Computed values

At the DFT (PBEsol) level, a (010) film of Ir2Pt (about 12 Å thick, with Cu for the outermost Ir) shows a density of states N(E) averaged over approximately E$_{F}$ ± 0.2 eV of 1.300 states/eV per atom.

According to DFT (PBEsol), the (110) surface of Ti3TaRu2 (space group P4/mmm) (6.5 Å film) has a γ$_{surf}$ of 2.6 J/m^2.

According to r2SCAN+rVV10, a neutral carbon-on-silicon antisite defect (C$_{\mathrm{Si}}$) (site 1 of 3) in C6 Si5 Ti1 (space group R3, #146) (48-atom cell, μ$_{i}$ = μ$_{i}$(pure element)) (remark: doubtful: it includes the strain energy of another functional's geometry) has an E$_{form}$ of 4.3 eV.

According to r2SCAN+rVV10, C1 Ga2 Mn2 Y1 (space group P4/mmm, #123) has a density of states N(E) averaged over approximately E$_{F}$ ± 0.4 eV of 0.389 states/eV per atom, an electron spin polarization in an energy window around E$_{F}$ of 26.54 % and a max. atomic spin moment m$_{s}$ of 2.822 μB.